Simulation summary

| Compound | Space group | System | Functional | Remark | Result |
|---|---|---|---|---|---|
| RhAs3 | Im-3 | - | rVV10 | - | calculated energy of the lowest unoccupied state relative to the highest occupied state 0.000 eV |
| CsRbTlSb | Imm2 | (100) slab, 4.6 Å thick layer | HISS | - | electron affinity χ 1.09 eV |
| MoRhCo2 | P3m1 | - | PBEsol | - | lowest optical phonon frequency at Γ (imaginary shown as negative) 102.0 cm^-1 |
| MoNi2Si3 | Pmc2_1 | neutral Ni-on-Si antisite defect (9-fold site), pure-element reservoirs, 24-atom supercell | OFR2 | doubtful: it includes the strain energy of another functional's geometry | energy of formation 2.36 eV |
| CrAlF6 | R-3 | (11-20) slab, 5.0 Å thick layer | r²SCAN+rVV10 | doubtful: it includes the strain energy of another functional's geometry | E_surf 1.14 J m-2 |
| NiS2 | P21/c | sheet, 1 layer | vdW-DF3-opt2 | - | electron affinity χ 4.57 eV |
| Mg2Ag2BiSb | Imma | - | MACE-MPA-0 (machine-learned potential) | - | bulk elastic modulus 49 GPa |
| α-MoB | - | (100) slab, 4.7 Å thick layer | HSE12s | doubtful: it includes the strain energy of another functional's geometry | E_surf 4.08 J m-2 |